DFT results

PBE0-D3(BJ) predicts that the gas-phase reaction SbI → Sb + I has a Sb-I distance to the leaving ligand in the reactant of 2.682 Å, a total Wiberg-Mayer bond order to the leaving ligand of 1.19, a relaxed force constant of the bond that breaks of 162 N/m, a Bader charge on the leaving ligand in the reactant of -0.34 e and an electronic dissociation energy to unrelaxed fragments of 240 kJ/mol.